the gas-phase reaction FeF2 → FeF + F / a collision-limit estimate on CCSD(T)//PBE0-D3(BJ) (remark: not checked against measurements; a ground state's spin is unsure) / upper-bound log10 k(p→∞) at 200 °C, with k in s⁻¹ -44.7 / upper-bound log10 k(p→∞) at 300 °C, with k in s⁻¹ -34.0 / upper-bound log10 k(p→∞) at 400 °C, with k in s⁻¹ -26.5
gas-phase reaction GeMe3(CF3) → GeMe2(CF3) + Me / a collision-limit estimate on PBE0-D3(BJ) (remark: not checked against measurements) / upper-bound log10 k(p→∞) at 200 °C, with k in s⁻¹ -17.7 / upper-bound log10 k(p→∞) at 300 °C, with k in s⁻¹ -11.4 / upper-bound log10 k(p→∞) at 400 °C, with k in s⁻¹ -6.9
gas-phase reaction SnH3Me → SnH3 + Me / a collision-limit estimate on PBE0-D3(BJ) (remark: not checked against measurements) / upper-bound log10 k(p→∞) at 200 °C, with k in s⁻¹ -13.1 / upper-bound log10 k(p→∞) at 300 °C, with k in s⁻¹ -7.7 / upper-bound log10 k(p→∞) at 400 °C, with k in s⁻¹ -3.9
gas-phase reaction [Ga(NEtMe)3]2 → 2 Ga(NEtMe)3 / a collision-limit estimate on r2SCAN-D4//PBE0-D3(BJ) (remark: not checked against measurements) / upper-bound log10 k(p→∞) at 200 °C, with k in s⁻¹ 4.4 / upper-bound log10 k(p→∞) at 300 °C, with k in s⁻¹ 7.4 / upper-bound log10 k(p→∞) at 400 °C, with k in s⁻¹ 9.5
the gas-phase reaction SiH3(OH) → SiH2(OH) + H / a collision-limit estimate on ωB97M(2)//PBE0-D3(BJ) (remark: not checked against measurements) / upper-bound log10 k(p→∞) at 200 °C, with k in s⁻¹ -26.0 / upper-bound log10 k(p→∞) at 300 °C, with k in s⁻¹ -18.5 / upper-bound log10 k(p→∞) at 400 °C, with k in s⁻¹ -13.2
gas-phase reaction SiH3F → SiH2F + H / a collision-limit estimate on ωB97M(2)//PBE0-D3(BJ) (remark: not checked against measurements) / upper-bound log10 k(p→∞) at 200 °C, with k in s⁻¹ -26.4 / upper-bound log10 k(p→∞) at 300 °C, with k in s⁻¹ -18.7 / upper-bound log10 k(p→∞) at 400 °C, with k in s⁻¹ -13.4
the gas-phase reaction W(CO)5(PF3) → W(CO)4(PF3) + CO / a collision-limit estimate on r2SCAN-D4//PBE0-D3(BJ) (remark: not checked against measurements) / upper-bound log10 k(p→∞) at 200 °C, with k in s⁻¹ -5.1 / upper-bound log10 k(p→∞) at 300 °C, with k in s⁻¹ -1.1 / upper-bound log10 k(p→∞) at 400 °C, with k in s⁻¹ 1.6
gas-phase reaction Ru(CO)4(NCMe) → Ru(CO)3(NCMe) + CO, NCMe: acetonitrile / a collision-limit estimate on PBE0-D3(BJ) (remark: not checked against measurements) / upper-bound log10 k(p→∞) at 200 °C, with k in s⁻¹ 5.2 / upper-bound log10 k(p→∞) at 300 °C, with k in s⁻¹ 7.5 / upper-bound log10 k(p→∞) at 400 °C, with k in s⁻¹ 9.2